crystal	symmetry	functional	atomic volume [Å³ per atom]
Al4NP3	R3m	r²SCAN+D3(BJ)-ATM	17.7